{"compound": "W2N (fcc metal with ordered N in half of its octahedral holes)(001) / fcc Cu(111) junction", "system": "stack given from the bottom upwards, 3:10 matched surface cells, coherency strain up to 1.1%, azimuthal misorientation 14° between successive crystals' close-packed rows", "method": "r²SCAN + Landauer transport", "remark": "this method missed its lab check on sharp joins of pure metals; an idealized interface; may not be converged", "resistance-area product [fΩ m²]": 2.91, "average electron reflection probability R from the lower W2N side [%]": 66.5, "mean electron reflection probability for incidence from the upper Cu [%]": 77.8, "Landauer–Büttiker conductance per unit area [×10¹⁵ S/m²]": 0.2483}
{"compound": "*SiH3Br → *SiH2Br + *H on TaSi2(10-12) (Si-terminated)", "method": "RPBE//rev-vdW-DF2", "remark": "not checked against measurements", "energy of reaction with all species adsorbed separately [eV]": -0.72}
{"compound": "OH-terminated bixbyite In2O3(111) with a bridging OH density of 3.4 nm⁻²", "system": "S atom (in C2H5S; bonded to C, and to In of the surface; accepting 2 H bonds from O) of reacted EtSH (split into C2H5S (on In) and H (on O)), areal coverage of 0.56 per square nanometer", "method": "PBEsol ΔSCF on r²SCAN+rVV10 geometries", "remark": "not checked against measurements; other products may be lower", "S 2p3/2 core-level shift relative to S bonded to H and C in gas-phase ethanethiol [eV]": -3.19}
{"compound": "bare Cu(111)", "system": "reaction [C8H17S]* + HfCl4 → Cl* + [C8H17S]HfCl3 at a full inhibitor layer of 1-octanethiol (bound by OctSH → C8H17S* + ½ H2; 6.1 per nm²), less one molecule per cell,, 1.48 nm² cell", "method": "rev-vdW-DF2//r²SCAN+rVV10", "remark": "not checked against measurements; the separated products may be too high", "reaction energy from the separated reactants to the separated products [eV]": 1.26}
{"compound": "underdense amorphous InGaZnO4 of density 4.75 g/cm³", "system": "O atom (bonded to 1 Ga and 2 Zn; 3.27 Å from the defect) at interstitial H (charge +1; as a hydroxyl; nearest metals Zn at 2.5 Å, In at 2.6 Å, Ga at 2.6 Å, Zn at 2.6 Å and Zn at 2.8 Å)", "method": "r²SCAN", "remark": "not checked against measurements; a learned potential made the glass; includes a lasting rearrangement of the glass; without the cell's charged background, about 0.2 eV higher per unit of positive charge; with the core hole its sign may differ", "initial-state O 1s core-level binding energy shift relative to the O average in the defect-free film [eV]": 0.11, "change in the atom's initial-state O 1s binding energy on introducing the defect [eV]": -0.11}
{"compound": "clean RuAl(110) slab", "system": "surface Ru atom (bonded to 6 Al and 4 Ru, and to S of the adsorbate; 0.2 Å above the adsorbate-free surface's top heavy atom) beside reacted SF6 (split into F3S (on Ru), 2 × F (on Al and Ru) and F (on Al)), areal coverage of 1.00 per square nanometer", "method": "RPBE ΔSCF on r²SCAN+rVV10 geometries", "remark": "its lab check passed, but had no case like this; its calibration, in a metal, may not carry over; other products may be lower", "binding energy Eb of the ruthenium 3d5/2 level with respect to the Fermi energy after calibration to one experimental line [eV]": 279.49}
{"compound": "InGaZnO4:Ge (R3m, 11.1% substitution on the Ga site, [Ge] = 1.4×10²¹ cm⁻³)", "system": "crystalline, separate Ga and Zn layers, periodic dopants (q = 0), undoped r2SCAN cell, w/o SOC", "method": "LAK on r²SCAN geometries", "remark": "not checked against measurements", "band velocity at the Fermi surface normalized to the undoped band's (corrected for the dopant array's band folding)": 1.01, "retained spectral weight (unfolded band, Fermi surface) [%]": 97, "Ge character of the band at the Fermi surface [%]": 3.8, "fraction of the band on the replaced host atom prior to doping, at the Fermi surface [%]": 1.9}
{"compound": "two-atom system of uncharged Co and Sn in free space", "system": "lowest state found, V(r)/(Z_1Z_2e²/4πε_0r)", "method": "scalar-relativistic r²SCAN", "remark": "not checked against measurements; r2SCAN's free Co atom has a configuration that isn't the lowest in CCSD(T)", "screening function at an interatomic distance of 1 Å": 0.00798, "screening function at an interatomic distance of 1.1 Å": 0.00558, "screening function at an interatomic distance of 1.2 Å": 0.00386, "screening function at an interatomic distance of 1.3 Å": 0.00264, "screening function at an interatomic distance of 1.4 Å": 0.00178, "screening function at an interatomic distance of 1.5 Å": 0.00118}
{"compound": "second transition state in the aqueous cleavage of the Si-F bond of Si(OSiH3)3-F (a cluster model of fluorinated SiO2) by HO2⁻ (keeping its O-O bond)", "system": "3 further explicit waters, etchant at 1 mol/L, associative path; at this point: Si-F breaks", "method": "B3LYP-D4/C-PCM", "Si–F(leaving group) distance [angstrom]": 2.317, "magnitude of the imaginary wavenumber [cm^-1]": 106}
{"compound": "a-Ga-Zn-O (cation ratio Ga:Zn = 5:1)", "system": "O atom (bonded to 2 Ga and 1 Zn; 2.14 Å from the defect) at an O vacancy (charge +2; the missing O was bonded to 3 Ga; nearest metals Ga at 2.3 Å, Ga at 2.3 Å, Ga at 2.6 Å, Ga at 2.8 Å and Ga at 3.5 Å)", "method": "HSE06 on r²SCAN geometries", "remark": "such values missed their lab check; a learned potential made the glass", "nuclear quadrupole coupling constant C_Q of ¹⁷O [MHz]": 5.00}
{"compound": "O2 adsorbed on the clean Rh(111) surface", "system": "adsorbed without dissociation, 1.01/nm²", "method": "vdW-DF2", "remark": "the same calculation in r2SCAN+rVV10 missed its lab check", "E_slab+ads − E_slab − E_ads,free [eV]": -1.51}
{"compound": "SnH2 + Br⁺ dissociation channel of isolated SnH2Br⁺", "method": "ωB97M-V//ωB97X-D3(BJ)", "remark": "not checked against measurements", "fragmentation energy at 0 K [eV]": 6.25}
{"compound": "F on O's site in a stack of amorphous Al2O3 between TaN(001) electrodes with 4.8 more O per nm²", "system": "8.9 Å from the electrode's outer plane at interface 1, in the amorphous Al2O3, at a site bonded to 3 Al, 8.0×10¹³ per cm²", "method": "HSE06", "remark": "one site in one model", "charge state at the electrode Fermi level [e]": 1, "Bader electron transfer from the defect to the electrode": 0.45, "d(F–Al), shortest bond of the F atom [angstrom]": 1.81, "fluorine Bader charge [e]": -0.94}
{"compound": "product complex of the gas-phase ligand exchange Rh(acac)(cod) + Si2H6 → RhH(cod) + CH3C(O)CHC(CH3)OSiH2SiH3", "system": "singlet; acac: acetylacetonate, cod: 1,5-cyclooctadiene", "method": "r²SCAN-D4//ωB97X-D3(BJ)", "remark": "not checked against measurements", "ΔH(298 K) relative to separated reactants [kJ mol⁻¹]": -27.5}
{"compound": "zinc blende Al0.75Sc0.25N with Zr on 12.5% of the cation sites and compensating vacancies on 4.17% of the cation sites", "system": "stress-free, one quasi-random Al28Sc12Zr6N48 cell", "method": "r²SCAN+rVV10", "CN_eff(Al)": 4.0, "mean bond distance of Al to its bonded neighbours [angstrom]": 1.910, "CN_eff(Sc)": 4.0, "mean bond distance of Sc to its bonded neighbours [angstrom]": 2.081, "CN_eff(Zr)": 4.0, "mean bond distance of Zr to its bonded neighbours [angstrom]": 2.070}
{"compound": "4-layer stack of H-MoTe2 in AbA CaC AcA CaC stacking", "system": "site letters run upward through the stack, cations lowercase and anions uppercase", "method": "r²SCAN+rVV10", "remark": "not checked against measurements", "E_VBM(Γ) − E_vac (top side) [eV]": -4.984, "VBM weight on layer 1 from the bottom [%]": 11, "VBM weight on layer 2 from the bottom [%]": 41, "VBM weight on layer 3 from the bottom [%]": 39, "VBM weight on layer 4 from the bottom [%]": 9, "conduction band minimum at 0.60 of the way along Γ–K relative to the top vacuum level [eV]": -3.991}
{"compound": "gas-phase reaction WF6 + SiH(NH2)3 → WHF5 + SiF(NH2)3", "system": "second reactant: a molecular model of a hydride on nitride; surface modeled: silicon nitride", "method": "transition-state theory with Eckart tunneling on PBE0-D3(BJ)//ωB97X-D3(BJ)", "remark": "not checked against measurements; part of the path wasn't followed, so the barrier may be higher", "log₁₀ of the rate coefficient in cm³ molecule⁻¹ s⁻¹ at 100 °C in the high-pressure limit": -21.8, "log₁₀ of the rate coefficient in cm³ molecule⁻¹ s⁻¹ at 200 °C in the high-pressure limit": -20.3, "log₁₀ of the rate coefficient in cm³ molecule⁻¹ s⁻¹ at 300 °C in the high-pressure limit": -19.4, "log₁₀ of the rate coefficient in cm³ molecule⁻¹ s⁻¹ at 400 °C in the high-pressure limit": -18.7}
{"compound": "Si-I", "system": "nearest-neighbor Ge(Si)–Co(i) pair, charge +1, spin 1, about C2v symmetry, nucleus: Si with 3 Si at 2.35 Å and 1 Ge at 2.39 Å, 4.58 Å from the atom with the most spin, mean of 2 alike", "method": "HSE06", "atomic spin population (Voronoi partitioning) [electrons]": 0.006, "s-projected spin magnetization within the atom's PAW sphere [electrons]": 0.001, "integrated p spin density inside the atomic PAW sphere [electrons]": 0.003}
{"compound": "rutile-based superlattice of TiO2 and ZrO2 layered parallel to the (100) plane", "system": "1 and 1 cation planes in turn, stress-free, space group Cmc21", "method": "r²SCAN+rVV10", "remark": "not checked against measurements", "O character of the VBM": 0.99, "Ti character of the CBM": 0.80, "Zr character of the CBM": 0.13, "O character of the CBM": 0.07}
{"compound": "alpha-quartz SiO2", "space_group": "P3_221, no. 154", "system": "Cr(i) center", "method": "r²SCAN with HSE06 band edges", "remark": "a lower state may be missing; less sure for a partly filled d or f shell; an unsure finite-size correction; the host's gap may be too narrow", "ε(+1/+2) − Ev [eV]": 3.79, "Ec − ε(+1/+2) [eV]": 4.01}
{"compound": "gaseous TaCl4(dmp)", "system": "name: tetrachloro(3-dimethylaminopropyl)tantalum", "method": "ωB97M-V//ωB97X-D3(BJ)", "remark": "the ion is at best metastable", "energy of the relaxed cation relative to the cation at the neutral geometry [eV]": -1.16}
{"compound": "tetragonal SrTiO3", "space_group": "I4/mcm", "system": "Mg on Ti's site, charge -1, spin 1/2, about C1 symmetry, nucleus: Ti with 6 O at 1.87 to 2.08 Å, 1.95 Å from the atom with the most spin", "method": "r²SCAN on HSE06 geometries", "remark": "this charge is never the stable one; some of the distortion may be the host's own; in a test radical the isotropic part was over 25% off the all-electron value", "⁴⁷Ti Fermi contact term a_iso [MHz]": 5.85, "A_dip(⁴⁷Ti) (A∥ = A_iso + 2A_dip) [MHz]": -0.19}
{"compound": "Cl substituting for Se in free-standing monolayer GaSe", "method": "HSE06", "remark": "not checked against measurements", "formation energy of the neutral defect relative to gas-phase Cl2 and solid Se [eV]": 1.12}
{"compound": "unsupported (110) nanosheet comprising 8 cationic layers of orthorhombic Pca21-Hf0.5Zr0.5O2", "system": "polar axis c, Hf and Zr in alternate planes, with 1 × (3 O replaced by 2 N) on each face per 37 Å² cell", "method": "PBEsol on r²SCAN+rVV10 geometries", "remark": "not checked against measurements", "surface energy per unit area (mean of both faces, relative to the crystal and free NH3 and H2O at 0 K) [J m⁻²]": 3.37, "total energy referenced to the monoclinic (P21/c) bulk crystal and isolated NH3 and H2O at T = 0 K [meV per cation]": 1022.4, "energy of the parent bulk crystal relative to the bulk monoclinic (P21/c) phase [meV per cation]": 55.8, "net energy cost per swap of 3 O in the bare film for 2 N, supplied by NH3 with loss of H2O (negative if downhill) [eV]": 4.077, "magnitude of the vacuum potential step across the slab [eV]": 0.30}
{"compound": "AlB2-type BaGa2", "system": "DFT-r2SCAN optimised crystal structure", "method": "HSE06 + Boltzmann transport with a constant mean free path", "remark": "the same calculation in r2SCAN missed its lab check; the mean Hall coefficient's sign depends on the scattering that is assumed; so anisotropic that a polycrystal's value can lie far from the mean", "weak-field ordinary Hall coefficient at 295 K with the magnetic field along the a axis [×10⁻¹⁰ m³/C]": -17.5, "ordinary Hall resistivity per unit field ρH/B at 295 K for weak B along c (negative for electron-like conduction) [×10⁻¹⁰ m³/C]": 10.4, "direction-averaged ordinary low-field Hall coefficient RH at 295 K (negative for electrons) [×10⁻¹⁰ m³/C]": -8.24}
{"compound": "the gas-phase reaction CoCp(C2H4)2 → Co(C2H4)2 + Cp", "method": "a collision-limit estimate on r²SCAN-D4//PBE0-D3(BJ)", "remark": "not checked against measurements", "log10 of the upper limit to the high-pressure-limit rate constant (s⁻¹) at 200 °C": -11.7, "log10 of the upper limit to the high-pressure-limit rate constant (s⁻¹) at 300 °C": -6.1, "log10 of the upper limit to the high-pressure-limit rate constant (s⁻¹) at 400 °C": -2.1}
{"compound": "Ga2O3 with an amorphous structure", "system": "O atom (bonded to 3 Ga; 3.38 Å from the defect) at interstitial H (charge +1; as a hydroxyl; nearest metals Ga at 2.5 Å, Ga at 2.6 Å, Ga at 2.9 Å, Ga at 3.0 Å and Ga at 3.3 Å)", "method": "r²SCAN", "remark": "not checked against measurements; a learned potential made the glass; without the cell's charged background, about 0.2 eV higher per unit of positive charge; with the core hole its sign may differ", "initial-state O 1s core-level binding energy shift relative to the O average in the defect-free film [eV]": 0.21, "change in the atom's initial-state O 1s binding energy on introducing the defect [eV]": 0.01}
{"compound": "gaseous PtOCl⁻", "system": "triplet, anion of: chlorooxoplatinum", "method": "ωB97M-V//ωB97X-D3(BJ)", "remark": "the singlet is spin-contaminated, so the true gap is probably about twice this", "singlet–triplet electronic energy gap (ES − ET) [eV]": 0.35}
{"compound": "the reaction MoO2Cl* → MoO2* + Cl* on Si-terminated tetragonal MoSi2(112)", "method": "rev-vdW-DF2", "remark": "this method missed its lab check; the surface itself rearranges", "barrier height from the adsorbed reactant to the transition state [eV]": 0.35}
{"compound": "single C atom adsorbed on the bcc Mo(211) surface in each periodic cell", "system": "surface unit cell of area 146 Å²", "method": "LAK + Boltzmann transport", "remark": "the same calculation in r2SCAN missed its lab check", "diffuse scattering fraction 1 - p (0 for specular scattering)": 0.603, "direction-averaged (ρ − ρ_bulk)·d per surface of a thick film [μΩ cm nm]": 7.15, "(ρ − ρ_bulk)·d per surface of a thick film, current parallel to [1-1-1] [μΩ cm nm]": 6.26, "(ρ − ρ_bulk)·d per surface of a thick film, current parallel to [01-1] [μΩ cm nm]": 8.03, "diffuse scattering cross-section per defect, σ_diff [Å²]": 34.7, "resistivity-thickness product increment from surface defects, per unit areal density (1 nm⁻²), referenced to the clean surface [μΩ cm nm]": 4.12}
{"compound": "amorphous Si3N4 with 4.3 NH2 and 4.3 NH per nm²", "system": "reaction N-H* + MoO2Cl2 → N-MoO2Cl* + HCl at a full inhibitor layer of benzenethiol (bound by PhSH + NH2* → C6H5S* + NH3; 3.4 per nm²), 1.16 nm² cell", "method": "r²SCAN+rVV10", "remark": "one patch of a glass that a learned potential made; the slab has a lower form", "transition-state Mo–N distance (reacting atoms) [angstrom]": 2.03, "transition-state N–H distance (reacting atoms) [angstrom]": 1.46, "transition-state Mo–Cl distance (reacting atoms) [angstrom]": 2.89, "transition-state H–Cl distance (reacting atoms) [angstrom]": 1.46}
{"compound": "CH2CC/Al3Ti(110) (Al-terminated)", "method": "rev-vdW-DF2", "q_Bader(ads) [e]": -2.65, "adsorbate-induced work function change, one adsorbate per 1.4 nm² [eV]": -0.11, "largest harmonic frequency of the adsorbed species [cm^-1]": 3037}